Computed values

DFT (r2SCAN) predicts that B5 Nb1 Sc2(111) [Pmma] has a work function of 3.79 eV.
DFT (r2SCAN) predicts that the (111) surface of Co6Ni8CuGa [I4/mmm] has a work function of 4.93 eV.
DFT (r2SCAN) gives Co3 Ge2 Mn3 P1(101̄0) [P6̄2m] a work function of 4.31 eV.
DFT (r2SCAN) predicts that Dy2 Eu1 N6 Ta2 W1(001) [Cmcm] has a work function of 3.04 eV.
DFT (r2SCAN) gives Co2 Ga3 Mn5 V2(100) [I4mm] a work function of 4.59 eV.
DFT (PBEsol) gives the (112) surface of TlCd4O4 [I4/m] a work function of 3.64 eV.
DFT (r2SCAN) gives Ga7 Rh3(211) [Im3̄m] a work function of 4.26 eV.
DFT (r2SCAN) gives Mg1 Rh1 Sc1 Sn1(100) [F4̄3m] a work function of 3.44 eV.